GLLB-SC predicts that SnPb2SeTe2 (Imm2) has a calculated minimum vertical band gap of 1.268 eV. HSE06@PBE predicts that BaMgSe2O7 (No. 40) (cell parameters taken from BaMgTe2O7) has a calculated minimum vertical band gap of 1.748 eV.